First-principles data

BaZnBe2(BO3)2F2 in P-3; DFT (r2SCAN); B/G: 1.65; compressional wave velocity: 6.66 km s⁻¹; speed of sound (transverse waves): 3.85 km s⁻¹; Debye-averaged speed of sound: 4.27 km s⁻¹; θ_Debye: 590 K; κ_min: 1.7 W m-1 K-1
trigonal SrCaMg₂Si₂ in P3̄m1; DFT (r2SCAN) (remark: metallic, and in good metals electrons carry most of the heat); B/G: 1.32; compressional wave velocity: 5.87 km s⁻¹; speed of sound (transverse waves): 3.60 km s⁻¹; Debye-averaged speed of sound: 3.98 km s⁻¹; θ_Debye: 408 K; κ_min: 0.86 W m-1 K-1
orthorhombic Ca₄Cu₃Ag in Pmm2; DFT (r2SCAN) (remark: metallic, and in good metals electrons carry most of the heat); B/G: 2.08; compressional wave velocity: 4.09 km s⁻¹; speed of sound (transverse waves): 2.21 km s⁻¹; Debye-averaged speed of sound: 2.47 km s⁻¹; θ_Debye: 253 K; κ_min: 0.56 W m-1 K-1
tetragonal CoIr₃Ga₄ in I4/mmm; DFT (r2SCAN) (remark: metallic, and in good metals electrons carry most of the heat); B/G: 3.24; compressional wave velocity: 4.71 km s⁻¹; speed of sound (transverse waves): 2.21 km s⁻¹; Debye-averaged speed of sound: 2.48 km s⁻¹; θ_Debye: 311 K; κ_min: 0.90 W m-1 K-1
La3Mg2Al in P4/mmm; DFT (r2SCAN) (remark: metallic, and in good metals electrons carry most of the heat); B/G: 1.72; compressional wave velocity: 3.82 km s⁻¹; speed of sound (transverse waves): 2.19 km s⁻¹; Debye-averaged speed of sound: 2.43 km s⁻¹; θ_Debye: 232 K; κ_min: 0.47 W m-1 K-1
Sr4LaO(BO3)3 in Cm; DFT (r2SCAN); B/G: 2.81; compressional wave velocity: 5.60 km s⁻¹; speed of sound (transverse waves): 2.75 km s⁻¹; Debye-averaged speed of sound: 3.09 km s⁻¹; θ_Debye: 376 K; κ_min: 1.0 W m-1 K-1
monoclinic V₃WMo₃ in P2₁/m; DFT (r2SCAN) (remark: metallic, and in good metals electrons carry most of the heat); B/G: 2.81; compressional wave velocity: 5.99 km s⁻¹; speed of sound (transverse waves): 2.94 km s⁻¹; Debye-averaged speed of sound: 3.30 km s⁻¹; θ_Debye: 402 K; κ_min: 1.1 W m-1 K-1
triclinic C₁₄H₃₂Br₆P₂Se in P1̄; r2SCAN+rVV10; B/G: 2.34; compressional wave velocity: 3.16 km s⁻¹; speed of sound (transverse waves): 1.65 km s⁻¹; Debye-averaged speed of sound: 1.84 km s⁻¹; θ_Debye: 246 K; κ_min: 0.72 W m-1 K-1
Sr4FeSbO8 in Cmmm; r2SCAN+U; B/G: 1.84; compressional wave velocity: 6.22 km s⁻¹; speed of sound (transverse waves): 3.49 km s⁻¹; Debye-averaged speed of sound: 3.88 km s⁻¹; θ_Debye: 478 K; κ_min: 1.3 W m-1 K-1
monoclinic La₃CoGa in C2/m; DFT (r2SCAN) (remark: metallic, and in good metals electrons carry most of the heat); B/G: 2.63; compressional wave velocity: 2.99 km s⁻¹; speed of sound (transverse waves): 1.50 km s⁻¹; Debye-averaged speed of sound: 1.69 km s⁻¹; θ_Debye: 167 K; κ_min: 0.37 W m-1 K-1
rhombohedral BaCaSe₂ in R3̄m; r2SCAN+rVV10; B/G: 1.65; compressional wave velocity: 4.29 km s⁻¹; speed of sound (transverse waves): 2.48 km s⁻¹; Debye-averaged speed of sound: 2.76 km s⁻¹; θ_Debye: 262 K; κ_min: 0.53 W m-1 K-1
Sr2Pd6BP in R-3m; DFT (r2SCAN) (remark: metallic, and in good metals electrons carry most of the heat); B/G: 3.72; compressional wave velocity: 4.38 km s⁻¹; speed of sound (transverse waves): 1.95 km s⁻¹; Debye-averaged speed of sound: 2.20 km s⁻¹; θ_Debye: 250 K; κ_min: 0.67 W m-1 K-1
monoclinic Bi₃In₅S₁₂ in C2/m; DFT (r2SCAN); B/G: 1.98; compressional wave velocity: 3.69 km s⁻¹; speed of sound (transverse waves): 2.03 km s⁻¹; Debye-averaged speed of sound: 2.26 km s⁻¹; θ_Debye: 235 K; κ_min: 0.52 W m-1 K-1
Ca(HF2)2 in Fddd; DFT (r2SCAN); B/G: 2.50; compressional wave velocity: 5.94 km s⁻¹; speed of sound (transverse waves): 3.03 km s⁻¹; Debye-averaged speed of sound: 3.40 km s⁻¹; θ_Debye: 462 K; κ_min: 1.4 W m-1 K-1
Ti3Te2 in I4/mmm; r2SCAN+rVV10 (remark: metallic, and in good metals electrons carry most of the heat); B/G: 1.49; compressional wave velocity: 3.95 km s⁻¹; speed of sound (transverse waves): 2.35 km s⁻¹; Debye-averaged speed of sound: 2.61 km s⁻¹; θ_Debye: 277 K; κ_min: 0.61 W m-1 K-1
tetragonal Pb₂MnReO₆ in I4mm; r2SCAN+U; B/G: 2.25; compressional wave velocity: 3.65 km s⁻¹; speed of sound (transverse waves): 1.93 km s⁻¹; Debye-averaged speed of sound: 2.16 km s⁻¹; θ_Debye: 267 K; κ_min: 0.72 W m-1 K-1
trigonal InSb₂Se₃ in P3̄m1; r2SCAN+rVV10; B/G: 2.84; compressional wave velocity: 2.81 km s⁻¹; speed of sound (transverse waves): 1.37 km s⁻¹; Debye-averaged speed of sound: 1.54 km s⁻¹; θ_Debye: 152 K; κ_min: 0.34 W m-1 K-1
orthorhombic C₃H₁₀Cd₂N₂Se₂ in Cmc2₁; r2SCAN+rVV10; B/G: 3.36; compressional wave velocity: 3.25 km s⁻¹; speed of sound (transverse waves): 1.50 km s⁻¹; Debye-averaged speed of sound: 1.69 km s⁻¹; θ_Debye: 217 K; κ_min: 0.65 W m-1 K-1
rhombohedral GaZr₂(PO₄)₃ in R3̄c; DFT (r2SCAN); B/G: 2.48; compressional wave velocity: 7.43 km s⁻¹; speed of sound (transverse waves): 3.80 km s⁻¹; Debye-averaged speed of sound: 4.26 km s⁻¹; θ_Debye: 517 K; κ_min: 1.4 W m-1 K-1
tetragonal Ca₃ZrZn₄ in P4/mmm; DFT (r2SCAN) (remark: metallic, and in good metals electrons carry most of the heat); B/G: 1.56; compressional wave velocity: 4.57 km s⁻¹; speed of sound (transverse waves): 2.69 km s⁻¹; Debye-averaged speed of sound: 2.98 km s⁻¹; θ_Debye: 314 K; κ_min: 0.70 W m-1 K-1
orthorhombic MgAu₃ in Cmcm; DFT (r2SCAN) (remark: metallic, and in good metals electrons carry most of the heat); B/G: 3.73; compressional wave velocity: 3.41 km s⁻¹; speed of sound (transverse waves): 1.52 km s⁻¹; Debye-averaged speed of sound: 1.71 km s⁻¹; θ_Debye: 197 K; κ_min: 0.54 W m-1 K-1
monoclinic La₂Cu(SeO₃)₄ in P2₁/c; DFT (r2SCAN); B/G: 2.33; compressional wave velocity: 4.15 km s⁻¹; speed of sound (transverse waves): 2.17 km s⁻¹; Debye-averaged speed of sound: 2.43 km s⁻¹; θ_Debye: 288 K; κ_min: 0.75 W m-1 K-1
trigonal La₂Au₂SnGe in P3m1; DFT (r2SCAN) (remark: metallic, and in good metals electrons carry most of the heat); B/G: 2.10; compressional wave velocity: 3.67 km s⁻¹; speed of sound (transverse waves): 1.98 km s⁻¹; Debye-averaged speed of sound: 2.21 km s⁻¹; θ_Debye: 224 K; κ_min: 0.49 W m-1 K-1
LaRuIrP2 in I-4m2; DFT (r2SCAN) (remark: metallic, and in good metals electrons carry most of the heat); B/G: 2.89; compressional wave velocity: 4.67 km s⁻¹; speed of sound (transverse waves): 2.27 km s⁻¹; Debye-averaged speed of sound: 2.55 km s⁻¹; θ_Debye: 290 K; κ_min: 0.75 W m-1 K-1